First-principles data

Calculations on MoOs on amorphous HfO2 with r2SCAN with HSE06 band edges (remark: a learned potential made the glass; doubtful) yield a hole barrier of 3.842 eV.

With r2SCAN with HSE06 band edges, we obtain for PtRu on amorphous HfSiO4 (remark: a learned potential made the glass; doubtful) a hole barrier of 3.63 eV.

Calculations on crystalline Ir3Pd on amorphous ZrO2 with 4.5 O/nm² between them with r2SCAN with HSE06 band edges (remark: a learned potential made the glass; doubtful) yield a hole barrier of 2.305 eV.

Calculations on a Ti$_{3}$Re gate electrode on a-Al$_{2}$O$_{3}$ with r2SCAN with HSE06 band edges (remark: a learned potential made the glass; doubtful) yield a hole barrier of 4.815 eV.

With r2SCAN with HSE06 band edges, we obtain for an AlW gate electrode on a-HfO$_{2}$ (remark: a learned potential made the glass; doubtful) a hole barrier of 4.212 eV.

With r2SCAN+rVV10 with HSE06 band edges, we obtain for Pm-3m TbZn(110) on R-3m Bi2Se3(0001) (remark: this method failed a lab check: a barrier's change between two metals on one substrate; 4f levels left out) a hole barrier of 1.21 eV.

With r2SCAN with hybrid band edges, we obtain for a-Lu$_{2}$Si$_{2}$O$_{7}$ on a GaN substrate (remark: a learned potential made the glass) a hole barrier of 1.521 eV.

With r2SCAN with HSE06 band edges, we obtain for a crystalline WYN$_{2}$ gate electrode on a-Al$_{2}$O$_{3}$ (remark: a learned potential made the glass; doubtful) a hole barrier of 4.271 eV.

With r2SCAN with hybrid band edges, we obtain for a-Ta$_{0.6}$Ho$_{0.4}$O$_{2.1}$ on a 4H-SiC substrate (remark: a learned potential made the glass; 4f levels left out) a hole barrier of 2.368 eV.

With r2SCAN with HSE06 band edges, we obtain for a Hf$_{3}$Pd gate electrode on a-SiO$_{2}$ (remark: a learned potential made the glass; doubtful) a hole barrier of 5.60 eV.

With r2SCAN with HSE06 band edges, we obtain for a crystalline Mo$_{3}$WC$_{4}$ gate electrode on a-ZrO$_{2}$, with 7 interfacial O atoms per nm² (remark: a learned potential made the glass; doubtful) a hole barrier of 3.602 eV.

With r2SCAN with hybrid band edges, we obtain for amorphous Al0.6P0.4O1.9 on GaN (remark: a learned potential made the glass) a hole barrier of 1.639 eV.

With r2SCAN with HSE06 band edges, we obtain for a CdCo gate electrode on a-ZrO$_{2}$ (remark: a learned potential made the glass; doubtful) a hole barrier of 4.032 eV.

Calculations on a largely disordered Ca$_{3}$Al gate electrode on a-Al$_{2}$O$_{3}$ with r2SCAN with HSE06 band edges (remark: a learned potential made the glass; doubtful) yield a hole barrier of 5.237 eV.

Calculations on a crystalline Hf$_{3}$TiN$_{4}$ gate electrode on a-Al$_{2}$O$_{3}$ with r2SCAN with HSE06 band edges (remark: a learned potential made the glass; doubtful) yield a hole barrier of 3.246 eV.

With r2SCAN with hybrid band edges, we obtain for a-Ti$_{0.6}$Be$_{0.4}$O$_{1.16}$N$_{0.29}$ on a 4H-SiC substrate (remark: a learned potential made the glass) a hole barrier of 1.401 eV.